| formula | space group | case | theory | remark | result |
|---|---|---|---|---|---|
| BaZrAs2O8 | #147 | Si substitutional on As (Si(As)), 1-in-6 replacement | PBEsol+U | - | M_tot per cell 1 Bohr magnetons; largest single-site spin moment (m_max) 0.444 Bohr magnetons |
| wurtzite-derived beryllium silicon nitride | - | Ga substitutional on Be (Ga(Be)), 1-in-8 replacement | r²SCAN | - | M_tot per cell 1 Bohr magnetons; largest single-site spin moment (m_max) 0.076 Bohr magnetons |
| SrCaNI | #186 | neutral I monovacancy (V(I)), cell size N_atoms = 32 | r²SCAN | - | M_tot per cell 1 Bohr magnetons; largest single-site spin moment (m_max) 0.020 Bohr magnetons |
| BaMgSiS4 | #11 | Al substitutional on Mg (Al(Mg)), 1-in-4 replacement | mBJ | - | M_tot per cell 1 Bohr magnetons; largest single-site spin moment (m_max) 0.210 Bohr magnetons |
| pyrite-type lead dioxide | #205 | Ru substitutional on Pb (Ru(Pb)), 1-in-8 replacement | PBEsol | doubtful: the moment doesn't fit the electron count, so bands are partly filled on this k-mesh | M_tot per cell 2.469 Bohr magnetons; largest single-site spin moment (m_max) 1.302 Bohr magnetons |
| InGa3Te3S | #156 | neutral Ga monovacancy (V(Ga)) (site 2 of 3), cell size N_atoms = 32 | HSE06+D3(BJ) | doubtful | M_tot per cell 0.500 Bohr magnetons; largest single-site spin moment (m_max) 0.093 Bohr magnetons |
| CaInVF6 | #149 | neutral Xe interstitial (Xe(i)), cell size N_atoms = 27 | PBEsol+U | - | M_tot per cell 6 Bohr magnetons; largest single-site spin moment (m_max) 1.960 Bohr magnetons |
| InAl7P5As3 | #8 | neutral As monovacancy (V(As)) (site 2 of 3), cell size N_atoms = 32 | optPBE-vdW | doubtful: the moment doesn't fit the electron count, so bands are partly filled on this k-mesh | M_tot per cell 0.889 Bohr magnetons; largest single-site spin moment (m_max) 0.058 Bohr magnetons |
| pyrite-type tin dioxide | - | Lu substitutional on Sn (Lu(Sn)), 1-in-8 replacement | LDA | - | M_tot per cell 1 Bohr magnetons; largest single-site spin moment (m_max) 0.066 Bohr magnetons |
| PZT 50/50 | #25 | F substitutional on O (F(O)) (next to 2 Ti), 8.33% F doping | r²SCAN | - | M_tot per cell 0.999 Bohr magnetons; largest single-site spin moment (m_max) 0.798 Bohr magnetons |
| In2S3 | R-3c | Pd substituting for In, 1 in 12 | PBEsol | doubtful: the moment doesn't fit the electron count, so bands are partly filled on this k-mesh | M_tot per cell 0.877 Bohr magnetons; largest single-site spin moment (m_max) 0.288 Bohr magnetons |
| Ag2HgSnSe4 | #31 | vanadium substitutional on Sn, 1-in-4 replacement | TM | - | M_tot per cell 0.928 Bohr magnetons; largest single-site spin moment (m_max) 1.021 Bohr magnetons |
| Be3Cd12As2Se13 | #82 | two solute atoms far from each other | PBEsol | doubtful | M_tot per cell 0.360 Bohr magnetons; largest single-site spin moment (m_max) 0.044 Bohr magnetons; defect–defect interaction energy (negative if attractive) -0.143 eV |
| Mg2PbMnO6 | #146 | neutral Mg monovacancy (V(Mg)) (site 2 of 2), cell size N_atoms = 40 | r2SCAN+rVV10 | - | M_tot per cell 10 Bohr magnetons; largest single-site spin moment (m_max) 2.579 Bohr magnetons |
| stannite-type copper cadmium tin sulfide | - | Te substitutional on Cu (Te(Cu)), 1-in-8 replacement | HSE06 | doubtful | M_tot per cell 0.000 Bohr magnetons; largest single-site spin moment (m_max) 0.001 Bohr magnetons |
| sodium tricyanomethanide | #2 | B substitutional on C (B(C)) (site 2 of 4), 12.5% B doping | WC | doubtful | M_tot per cell 0.155 Bohr magnetons; largest single-site spin moment (m_max) 0.076 Bohr magnetons |